DFT results

Q: What does r2SCAN+rVV10 give for Bi3In2Mg2 (P-1, triclinic)?
A: The interband ε2 (3 eV) is 15 and the interband ε2 (5 eV) is 5.5.

Task: estimate the r²SCAN result for Al2GaPd4Y (R-3m, rhombohedral).
Answer: interband ε2 (3 eV) 5.7 and interband ε2 (5 eV) 6.4

Q: What does r²SCAN give for Sc4AlSnN2 (P-6m2)?
A: The interband ε2 (3 eV) is 10 and the interband ε2 (5 eV) is 8.0.

Task: estimate the r²SCAN result for Co6FeGe (P-6m2, hexagonal).
Answer: interband ε2 (0.5 eV) 94, interband ε2 (0.75 eV) 66, interband ε2 (1 eV) 50, interband ε2 (1.25 eV) 37, interband ε2 (1.5 eV) 34 and interband ε2 (2 eV) 26

Q: What does r²SCAN give for SnAuMg2 (P4/mmm, tetragonal)?
A: The interband ε2 (0.5 eV) is 46, the interband ε2 (0.75 eV) is 34, the interband ε2 (1 eV) is 20, the interband ε2 (1.25 eV) is 19, the interband ε2 (1.5 eV) is 11 and the interband ε2 (2 eV) is 8.1.

Task: estimate the r²SCAN result for GaAg3La (Cmcm, orthorhombic).
Answer: interband ε2 (3 eV) 7.5 and interband ε2 (5 eV) 6.8

Task: estimate the r²SCAN result for ZnPtIr2Sc4 (R-3m, rhombohedral).
Answer: interband ε2 (3 eV) 7.1 and interband ε2 (5 eV) 15

Task: estimate the r²SCAN result for LaN2 (C2/c, monoclinic).
Answer: interband ε2 (3 eV) 7.8 and interband ε2 (5 eV) 4.1

Q: What does r²SCAN give for Sn4Cu4Ca3 (Immm, orthorhombic)?
A: The interband ε2 (3 eV) is 16 and the interband ε2 (5 eV) is 6.0.

Task: estimate the r²SCAN result for Al2GaAu3 (P2_1/m, monoclinic).
Answer: interband ε2 (0.5 eV) 65, interband ε2 (0.75 eV) 50, interband ε2 (1 eV) 45, interband ε2 (1.25 eV) 32, interband ε2 (1.5 eV) 29 and interband ε2 (2 eV) 26

Task: estimate the r²SCAN result for Au2Ca3Si4 (C2/m, monoclinic).
Answer: interband ε2 (3 eV) 11 and interband ε2 (5 eV) 6.9

Task: estimate the r²SCAN result for InSe2 (Cmcm, orthorhombic).
Answer: interband ε2 (3 eV) 12 and interband ε2 (5 eV) 9.1

Q: What does r²SCAN give for Ta4GeB3 (P63/mmc)?
A: The interband ε2 (0.5 eV) is 31, the interband ε2 (0.75 eV) is 30, the interband ε2 (1 eV) is 32, the interband ε2 (1.25 eV) is 32, the interband ε2 (1.5 eV) is 28 and the interband ε2 (2 eV) is 17.

Q: What does r²SCAN give for BiAuPd (Cmcm, orthorhombic)?
A: The interband ε2 (3 eV) is 14 and the interband ε2 (5 eV) is 5.7.

Task: estimate the r2SCAN+rVV10 result for Th4OsRhTe2 (P2/m).
Answer: interband ε2 (0.5 eV) 25, interband ε2 (0.75 eV) 21, interband ε2 (1 eV) 19, interband ε2 (1.25 eV) 15, interband ε2 (1.5 eV) 15 and interband ε2 (2 eV) 14

Q: What does r²SCAN give for InSr3 (P4/mmm, tetragonal)?
A: The interband ε2 (0.5 eV) is 68, the interband ε2 (0.75 eV) is 45, the interband ε2 (1 eV) is 24, the interband ε2 (1.25 eV) is 15, the interband ε2 (1.5 eV) is 10 and the interband ε2 (2 eV) is 5.2.